{"formula": "Ti2InN", "sg": "R3m", "xc": "hybrid DFT (HSE06)", "remark": "doubtful: it includes the strain energy of another functional's geometry", "E_f [eV atom⁻¹]": -1.2}
{"formula": "AlKSe2", "sg": "I-42d, #122", "xc": "hybrid DFT (HSE06)", "theoretical lowest direct band-gap energy E_dir [eV]": 3.757, "orientationally averaged effective hole mass (harmonic average) [m0]": 0.793}
{"formula": "MnSb2Tb", "sg": "P4/nmm, #129", "xc": "DFT (r2SCAN)", "remark": "doubtful: the cell isn't fully relaxed", "magnetization M [μB per atom]": 1.6}
{"formula": "CaCo2As2", "sg": "I4/mmm", "case": "on the lattice of YCo2As2", "xc": "DFT-PBEsol", "mean NN distance [Å]": 2.444, "average of the 16 shortest interatomic distances from the Ca site [Å]": 3.116}
{"formula": "BeCd4S5", "sg": "I-4, #82", "xc": "GLLB-SC", "theoretical lowest direct band-gap energy E_dir [eV]": 2.935}
{"formula": "Na3Tl3Ga2N6", "sg": "P-6", "xc": "SevenNet-l3i5 (machine-learned potential)", "E_f [eV atom⁻¹]": 0.4}
{"formula": "Mo2Nb3W2", "sg": "R-3m, #166", "xc": "DFT-PBEsol", "remark": "without LO-TO splitting", "highest Γ-point phonon frequency [cm⁻¹]": 256}
{"formula": "VMnFeIn", "sg": "F-43m", "xc": "MACE-MPA-0 (machine-learned potential)", "longitudinal wave speed cL in a polycrystal [km s⁻¹]": 4.958, "polycrystalline shear wave velocity [km s⁻¹]": 2.643, "elastic Debye temperature θD [K]": 361.9}
{"formula": "CrFeIr2", "sg": "Pmmm, #47", "xc": "rSCAN", "average DOS within approximately ±0.2 eV of the Fermi level [states/eV per atom]": 0.847, "mean magnitude of the group velocity on the Fermi surface [10⁵ m/s]": 3.643, "spin polarisation in the vicinity of the Fermi level [%]": -2.89, "largest local magnetic moment (spin contribution) [μB]": 3.201}
{"formula": "INiO6Rb", "sg": "P312, #149", "case": "at 4.5 GPa", "xc": "PBEsol+U", "theoretical lowest direct band-gap energy E_dir [eV]": 1.746}
{"formula": "Co2Ni5Pt4", "sg": "Cm, #8", "xc": "MACE-MPA-0 (machine-learned potential)", "E_f [eV atom⁻¹]": -0.1}
{"formula": "niobium pentachloride", "sg": "P6_3/mmc, #194", "xc": "rev-vdW-DF2", "E_f [eV atom⁻¹]": -1.4, "experiment": "NbCl5 (C2/m): formation enthalpy = -797.1 kJ/mol (298 K)"}
{"formula": "Ba2Cu4Sn3Bi", "sg": "P-4m2", "xc": "DFT-PBEsol", "volume [Å³ per atom]": 23}
{"formula": "D022 NbAl3", "sg": "I4/mmm", "case": "+2% biaxial strain in the (110) plane, other dimensions held", "xc": "DFT-PBEsol", "theoretical Eg [eV]": 0.0, "experiment": "unstrained NbAl3 (tI8 (Al3Ti type), I4/mmm): band gap = 0 eV (a metal, no gap)"}
{"formula": "AuCsSe2", "sg": "P4/mbm, #127", "case": "at 2 GPa", "xc": "DFT (r2SCAN)", "orientationally averaged effective hole mass (harmonic average) [m0]": 0.945}
{"formula": "Al2O9TiY3", "sg": "P-3m1, #164", "xc": "DFT-PBEsol", "E_f [eV atom⁻¹]": -3.2}
{"formula": "Mo3Ta", "sg": "Immm, #71", "xc": "DFT-PBEsol", "average DOS within approximately ±0.2 eV of the Fermi level [states/eV per atom]": 0.463, "mean magnitude of the group velocity on the Fermi surface [10⁵ m/s]": 7.596}
{"formula": "Ga3InP2Sb2", "sg": "Cmm2, #35", "xc": "MACE-MPA-0 (machine-learned potential)", "volume [Å³ per atom]": 27}
{"formula": "TaNb2TiCo8", "sg": "P3m1", "xc": "DFT (r2SCAN)", "remark": "doubtful", "bulk modulus B0 [GPa]": 197}
{"formula": "Ge2NpRh2", "sg": "I4/mmm, #139", "case": "+4.5% uniaxial strain along [001]", "xc": "DFT-PBEsol", "volume [Å³ per atom]": 17}
{"formula": "Co2FePt", "sg": "P4/mmm, #123", "xc": "MACE-MPA-0 (machine-learned potential)", "remark": "without LO-TO splitting", "highest Γ-point phonon frequency [cm⁻¹]": 201}
{"formula": "AlC3Ga2Mn3Sc6", "sg": "C2/m, #12", "xc": "DFT (r2SCAN)", "average DOS within approximately ±0.4 eV of the Fermi level [states/eV per atom]": 0.369}
{"formula": "K2Li2SeTe", "sg": "P4mm, #99", "xc": "DFT (r2SCAN)", "E_f [eV atom⁻¹]": -1.3}
{"formula": "O6PtSr2Ti", "sg": "I4/m, #87", "xc": "DFT (r2SCAN)", "volume [Å³ per atom]": 12}